hafnium zirconate (space group P-1, triclinic), interstitial Mn, atomically ordered alloy; r2SCAN with HSE06 band edges (remark: a lower state may be missing; less sure for a partly filled d or f shell; the host's gap may be too narrow); E(3+/2+) - E_VBM: 2.22 eV; E_CBM - E(3+/2+): 3.16 eV; E(2+/+) - E_VBM: 3.92 eV; E_CBM - E(2+/+): 1.46 eV
Co at the Pd site of monolayer PdS2 in the pentagonal phase (free-standing); rev-vdW-DF2 (remark: its spin or shape changed in this method; such values missed their lab check); E(+/0) - E_VBM: -0.36 eV; E_CBM - E(+/0): 1.66 eV; ε(+1/0) vs. vacuum: -6.14 eV
monoclinic zirconium(IV) oxide (space group P21/c, monoclinic), complex formed by F substituting for O and Ti substituting for Zr, lowest-energy configuration for each charge state; DD-r2SCAN (remark: not checked against measurements); E(0/-) - E_VBM: 5.21 eV; pressure coefficient of ε(0/-1) − EV: 31 meV/GPa; pressure derivative of the (0/-1) level depth below the conduction-band minimum: -30 meV/GPa
β-Si3N4 (space group P63/m), interstitial Ta, net spin 1 μB at charge 0 and 0 μB at charge -1, in a metastable form at charge -1; HISS (remark: one charge is never the lowest (negative U); this method missed its lab check); E(0/-) - E_VBM: 6.00 eV; E_CBM - E(0/-): 0.62 eV
Bi3SbTe6 (space group R-3m, rhombohedral), As substituting for Te, ordered alloy, 6c site with 3 Bi nearest neighbors at an average distance of 3.07 Å; DD-RSH-CAM + a hydrogenic model with r2SCAN's band mass (remark: spin-orbit coupling matters here, and is left out; this method missed its lab check); E(0/-) - E_VBM: 0.00 eV; E_CBM - E(0/-): 0.56 eV
monoclinic hafnium(IV) oxide (space group P21/c, monoclinic), complex formed by Nb substituting for Hf and Sn substituting for Hf, lowest-energy configuration for each charge state; HSE (remark: its two charges lie on unlike sites or axes; not checked against measurements); E(+/0) - E_VBM: 3.78 eV; pressure coefficient of ε(+1/0) − EV: 10 meV/GPa; pressure derivative of the (+1/0) level depth below the conduction-band minimum: -9 meV/GPa
monoclinic gallium sesquioxide, complex formed by N substituting for O and interstitial H, O site in a shell of 3 Ga, mean radius 1.87 Å, charge states +1 and 0 with net moments of 1 μB and 0 μB respectively, the 0 state being metastable; HSE (remark: one charge is never the lowest (negative U)); E(+/0) - E_VBM: 2.61 eV; E_CBM - E(+/0): 1.60 eV
1T-hafnium(IV) sulfide, C substituting for Hf; r2SCAN+rVV10 with HSE06 band edges; E(0/2-) - E_VBM: 1.53 eV; E_CBM - E(0/2-): 0.33 eV
ZB gallium monoarsenide, complex formed by S substituting for As and a Ga vacancy, total spin moment of 1 μB in the -1 charge state and 0 μB in the -2 charge state; DD-r2SCAN; E(-/2-) - E_VBM: 0.51 eV; E_CBM - E(-/2-): 0.84 eV
Ge4Se3S (space group P-1, triclinic), Sn substituting for Se, ordered-alloy cell, site 2i, Ge coordination number 3, mean interatomic distance to these Ge atoms 2.57 Å; DD-RSH-CAM (remark: a charge may not be stable; a lower state may be missing); E(0/-) - E_VBM: 0.82 eV; E_CBM - E(0/-): 0.59 eV; E(-/2-) - E_VBM: 0.94 eV; E_CBM - E(-/2-): 0.47 eV
Ti on Se's site in free-standing monolayer InSe; HSE (remark: the defect holds the carrier little better than the perfect sheet does; the same atoms are lower as another defect; such values missed their lab check); E(2+/+) - E_VBM: -0.53 eV; E_CBM - E(2+/+): 2.80 eV; ε(+2/+1) vs. vacuum: -6.96 eV
interstitial Ge atom in phosphosilicate glass with P/Si ratio 1/8, most stable site in each amorphous cell, cell-averaged; PBEsol on r2SCAN geometries (remark: not checked against measurements; the glass is a bond-switching model); E(2+/0) - E_VBM: 2.05 eV
diamond cubic Si (space group Fd-3m), In on Si's site next to interstitial Ni, net spin 1 μB at charge 0 and 0 μB at charge -1, in a metastable form at charge 0; HISS (remark: this method missed its lab check); E(0/-) - E_VBM: 0.90 eV; E_CBM - E(0/-): 0.52 eV
cubic lanthanum sesquioxide (space group Ia-3, cubic), interstitial Pt; r2SCAN with HSE06 band edges (remark: a lower state may be missing; spin-orbit coupling matters here, and is left out; less sure for a partly filled d or f shell; r2SCAN misplaces the host's 4f levels; an unsure finite-size correction; the host's gap may be too narrow); E(4+/2+) - E_VBM: 1.40 eV; E_CBM - E(4+/2+): 3.52 eV
rock salt magnesium monoxide, Ga substituting for Mg, total spin moment of 0 μB in the +1 charge state and 1 μB in the 0 charge state; r²SCAN (remark: one charge is never the lowest (negative U); this method missed its lab check); E(+/0) - E_VBM: 5.10 eV; E_CBM - E(+/0): 0.59 eV
rhombohedral LaAlO3 (space group R-3c), interstitial Ru; DD-RSH-CAM (remark: a lower state may be missing; less sure for a partly filled d or f shell; r2SCAN misplaces the host's 4f levels; a charge may not be stable; an unsure finite-size correction; the carriers may be the host's own; the host's gap may be too wide; this method missed its lab check); E(6+/5+) - E_VBM: 0.27 eV; E_CBM - E(6+/5+): 6.15 eV